Computed values

Formula  Space group  System  Method  Remark  Result
Ba2Au3Zn4Sn  C222  Cu substituting for Zn (site 2 of 3), 1 in 12  r2SCAN  -  substitution energy E_sub 0.5 eV
RhLa₂CaS₆  R3̄, No. 148  -  TM  -  electronic density of states near the Fermi level (within about 0.4 eV) 0.641 states/eV per atom
hafnium digermanide  P6₂22, No. 180  -  r²SCAN+SOC  doubtful: it includes the strain energy of another functional's geometry  E_form -0.4 eV/atom
Rh₂Ge  -  thin (100)-oriented layer, about 11 Å thick  optB86b-vdW  -  electronic density of states near the Fermi level (within about 0.2 eV) 0.881 states/eV per atom